Calculated properties

We ran rev-vdW-DF2 on r2SCAN+rVV10 geometries on the reaction Si-H + HBr → Si-Br + H2 of one molecule with one Si-H bond in a-SiCN:H (39 at.% H, Si36N22C28H54) (one representative bond, length 1.49 Å, reacting Si center with 2 H and 2 C neighbors, departing H with 1 Si) (remark: the same calculation in r2SCAN+rVV10 missed its lab check on reaction energies; the glass is a bond-switching model) and found that its reaction energy (relative to the gas-phase molecule and pristine glass, by-product in the gas phase, negative if exothermic) is -0.81 eV.
We ran DFT (r2SCAN) on an O atom (bonded to 3 In; 3.57 Å from the defect) at interstitial H (charge +1; as a hydroxyl; nearest metals In at 2.5 Å, In at 2.5 Å, In at 2.6 Å, In at 2.7 Å and In at 2.8 Å) in non-crystalline In2O3 (remark: such values missed their lab check; a learned potential made the glass) and found that its NQCC C_Q for ¹⁷O is 4.75 MHz and its η (EFG) is 0.49.
When gaseous MoCp2Cl2 is calculated with PBE0-D3(BJ), the distance from the Mo centre to the nearest C ligand atom is 2.239 angstrom, the longest Mo–C coordination bond length at the Mo centre is 2.366 angstrom, the Mo-Cl coordination bond length, from central Mo to ligand Cl is 2.444 angstrom, the partial charge on the central Mo from intrinsic atomic orbitals is 1.00 e and the Q_Bader(Mo), central atom is 1.57 e.
When H2O adsorbed on Ge(100)-(2×1), with one Cl on each dimer atom (coverage 0.78 per nm², intact) is calculated with HSE06-D3//r2SCAN+rVV10 (remark: not checked against measurements), the energy of adsorption, negative when adsorption is favorable is -0.50 eV.